Calculated properties

amorphous In-Zn-O with In:Zn = 5:1, In atom (bonded to 6 O; 3.89 Å from the defect) at interstitial H (charge -1; as a hydroxyl; nearest metals In at 2.6 Å, In at 2.7 Å, In at 2.7 Å, In at 3.0 Å and In at 3.1 Å) / r2SCAN meta-GGA (remark: not checked against measurements; a learned potential made the glass; it may ionize in a larger cell; metals trap two of the electrons, and in HSE06 such forms are almost never as stable as charge +1; includes a lasting rearrangement of the glass; without the cell's charged background, about 0.2 eV higher per unit of positive charge; with the core hole its sign may differ) / initial-state In 1s core-level binding energy shift relative to the In average in the defect-free film -0.48 eV / change in the atom's initial-state In 1s binding energy on introducing the defect 0.02 eV
amorphous In-Zn-O with In:Zn = 1:2, In atom (bonded to 5 O; 2.64 Å from the defect) at interstitial H (charge +1; as a hydroxyl; nearest metals Zn at 2.4 Å, Zn at 2.4 Å, Zn at 2.5 Å, Zn at 2.6 Å and In at 2.6 Å) / r2SCAN meta-GGA (remark: not checked against measurements; a learned potential made the glass; without the cell's charged background, about 0.2 eV higher per unit of positive charge; with the core hole its sign may differ) / initial-state In 1s core-level binding energy shift relative to the In average in the defect-free film 0.24 eV / change in the atom's initial-state In 1s binding energy on introducing the defect 0.17 eV
amorphous In-Ga-Zn-O (In:Ga:Zn = 2:1:3), In atom (bonded to 6 O; 2.65 Å from the defect) at interstitial H (charge -1; as H on metal; nearest metals Zn at 1.7 Å, Ga at 1.8 Å, In at 2.6 Å, Ga at 3.0 Å and Zn at 3.0 Å) / r2SCAN meta-GGA (remark: not checked against measurements; a learned potential made the glass; usually not the lowest form at this charge; without the cell's charged background, about 0.2 eV higher per unit of positive charge; with the core hole its sign may differ) / initial-state In 1s core-level binding energy shift relative to the In average in the defect-free film -0.27 eV / change in the atom's initial-state In 1s binding energy on introducing the defect -0.04 eV
amorphous In-Ga-Zn-O (In:Ga:Zn = 3:1:1), In atom (bonded to 5 O; 3.74 Å from the defect) at interstitial H (charge -1; as a hydroxyl; nearest metals Zn at 2.6 Å, In at 2.9 Å, In at 2.9 Å, Ga at 3.0 Å and In at 3.1 Å) / r2SCAN meta-GGA (remark: not checked against measurements; a learned potential made the glass; it may ionize in a larger cell; metals trap two of the electrons, and in HSE06 such forms are almost never as stable as charge +1; without the cell's charged background, about 0.2 eV higher per unit of positive charge; with the core hole its sign may differ) / initial-state In 1s core-level binding energy shift relative to the In average in the defect-free film 0.16 eV / change in the atom's initial-state In 1s binding energy on introducing the defect -0.09 eV